Simulation summary

a-In–Ga–Zn–O with cation ratio In:Ga:Zn = 1:2:1, O atom (of a hydroxyl; neighbours Zn at 1.92 Å (which has 4 O), Zn at 1.99 Å (5 O); H at 0.964 Å; 0.96 Å from the defect) at interstitial H (charge +1; as a hydroxyl; nearest metals Zn at 2.4 Å, Zn at 2.5 Å, Zn at 2.7 Å, Ga at 3.1 Å and Ga at 3.1 Å), convolved with a 1 eV broadening function, energies calibrated on the observed peak of ZnO by r2SCAN with half a core hole (remark: not checked against measurements; a learned potential made the glass) → peak cross-section of the O K-edge absorption (the only peak) 1.14 Mb
H2O adsorbed on diamond(100)-(2×1), with one H on each dimer atom, coverage 0.99 per nm², intact by r2SCAN+rVV10 → deformation energy of the surface 0.00 eV, deformation energy of the adsorbate 0.00 eV, interaction energy of the deformed adsorbate and surface -0.15 eV, nonlocal dispersion term of the adsorption energy -0.07 eV, zero-point energy change on adsorption 0.03 eV, highest harmonic wavenumber of the adsorbate 3887 cm-1
a-In–Ga–Zn–O with cation ratio In:Ga:Zn = 1:3:6, O atom (bonded to 1 In, 1 Ga and 1 Zn; 2.18 Å from the defect) at interstitial H (charge +1; as a hydroxyl; nearest metals Zn at 2.5 Å, Zn at 2.5 Å, Zn at 2.5 Å, In at 2.6 Å and Zn at 3.1 Å) by r²SCAN (remark: not checked against measurements; a learned potential made the glass; without the cell's charged background, about 0.2 eV higher per unit of positive charge; with the core hole its sign may differ) → initial-state O 1s binding-energy shift (relative to its element's mean in the defect-free film) -0.23 eV, initial-state O 1s binding-energy shift (relative to the same atom without the defect) 0.22 eV
gas-phase dissociation InMe3(PMe3) → InMe3 + PMe3 by ωB97M-V//ωB97X-D3(BJ) (remark: not checked against measurements) → bond dissociation energy at 0 K 0.70 eV
free-standing wurtzite (P6_3mc) ZnO(11-20) slab with 10 cation layers, added O coverage of 1 per 29 Å² on each face, bound as peroxide by r2SCAN+rVV10 (remark: not checked against measurements; the k-mesh can miss a band edge) → ionisation energy (mean of both faces) 6.33 eV, electron affinity (mean of both faces) 5.14 eV, computed band gap (counting any surface states) 1.2 eV
the gas-phase dissociation SnCl3(StBu) → SnCl3 + StBu by B2GP-PLYP-D3(BJ)//ωB97X-D3(BJ) (remark: not checked against measurements) → bond dissociation energy at 0 K 2.88 eV
AbbA CbA-stacked antiparallel heterobilayer of HfS2 on GaS, atomic planes listed from the bottom, A/B/C for anions, layers strained to share one in-plane unit cell by HSE06 on r2SCAN+rVV10 geometries (remark: not checked against measurements) → computed band gap 1.7 eV
freestanding ZrO2 membrane with (110) faces and 8 cation layers, derived from the monoclinic P21/c polymorph, each face with 1 O exchanged for NH per 39 Å² by r2SCAN on r2SCAN+rVV10 geometries (remark: not checked against measurements; sensitive to the arrangement of H) → magnitude of the difference between its faces' vacuum levels 0.00 eV
an O vacancy with added S near the interface of amorphous Al2O3 on amorphous InGaZnO4, 5.1 Å into the amorphous Al2O3 from interface 1 by HSE06 (remark: one site in one model) → net spin moment (charge state +2) 0.00 μB, length of the S atom's shortest bond, to O (charge state +2) 1.644 Å, intrinsic atomic orbital (IAO) charge of the S atom (charge state +2) 0.23 e
reaction Mo((CH3)3CN)2Cl2* → Mo((CH3)3CN)2Cl* + Cl* on Mo(110) by harmonic transition-state theory on r2SCAN+rVV10//rev-vdW-DF2 (remark: the same calculation in rev-vdW-DF2 missed its lab check on barriers; it probably has a faster way to split; an earlier saddle may be higher) → log10 of the forward rate constant in s⁻¹ (200 °C) 11.7, log10 of the forward rate constant in s⁻¹ (300 °C) 11.7, log10 of the forward rate constant in s⁻¹ (400 °C) 11.8, log10 of the backward rate constant in s⁻¹ (300 °C, per site at unit coverages) 9.9, log10 of the reaction probability per collision from the gas (300 °C) 0.0
4H-SiC (space group P63mc), vanadium (V, which isn't a vacancy) on Si's site next to interstitial H, 4H polytype, charge +2, C3v symmetry, atom: the defect's H, with 1 C and 1 V as neighbours by r²SCAN (remark: further local modes may be missing) → bond angle C-H-V 178 degrees
gaseous GaMe2F, name: fluorodimethylgallium by B2GP-PLYP-D3(BJ)//ωB97X-D3(BJ) → vertical ionization energy 10.31 eV
the Σ15 (5-12)[11-2] symmetric tilt grain boundary in fcc Rh by PBEsol (remark: not checked against measurements) → work of separation 4.31 J/m²
Si(001)-(2×1) surface terminated with hydrogen except at the reaction site, band of the Ge-H stretch of GeH bonded to three Si (one mode per cell) at the reacting site before the step I* + H* → HI(g) (at facing atoms of two dimer rows (Si-I and Ge-H)), 2.4 nm² supercell by PBEsol → harmonic wavenumber 2021 cm-1
a-Si3N4 with 4.3 NH2/nm² and 4.3 NH/nm², F atom (bonded to Si of the surface) of reacted SiF4 (split into F3Si (on N) and F (on Si)), surface coverage 0.86 nm⁻² by r2SCAN ΔSCF on r2SCAN+rVV10 geometries (remark: not checked against measurements; one small patch, and a learned potential made the glass; the surface is metastable, as it has a lower form; other products may be lower) → core-level F 1s binding-energy shift (relative to F bonded to Si in gaseous SiF4) -4.73 eV, initial-state part of the F 1s shift (relative to F bonded to Si in gaseous SiF4) -2.50 eV, final-state (screening) part of the F 1s shift (relative to F bonded to Si in gaseous SiF4) -2.23 eV
AbC AcB-stacked antiparallel bilayer PtS2, biaxial strain ε = -4%, site order: bottom to top, uppercase = anion by LDA (remark: not checked against measurements) → interlayer spacing between the facing atomic planes 2.763 Å, electrostatic potential step (vacuum above minus below) 128.1 mV, interlayer shear mode of rigid layers 21.1 cm-1, interlayer breathing mode of rigid layers 29.0 cm-1, mean electrostatic potential at the upper layer's atoms minus the lower's 117.5 mV